DFT results

LiZn2ScSe4 in I-42m / PBEsol (remark: without LO-TO splitting) / highest optical phonon frequency at Γ: 355 cm-1
La3LuO6 in P3m1, +2.4% uniaxial strain along [0001] / r²SCAN (remark: without LO-TO splitting) / highest optical phonon frequency at Γ: 540 cm-1